Computed values

Within r²SCAN+rVV10, orthorhombic barium platinum sulfide Ba3PtS2 (Immm) is found to have a mean Bader effective charge Q_B of Ba of 1.41 e, a mean Bader effective charge Q_B of Pt of -1.33 e and a mean Bader effective charge Q_B of S of -1.45 e.